| Compound | Space group | Theory | Calculated Eg (direct) [eV] | Calculated band gap in the presence of spin-orbit coupling [eV] | Calculated minimum direct band gap with spin-orbit coupling [eV] |
|---|---|---|---|---|---|
| C8H4O6U | C2/c | HSE06 | 3.45 | 3.33 | 3.33 |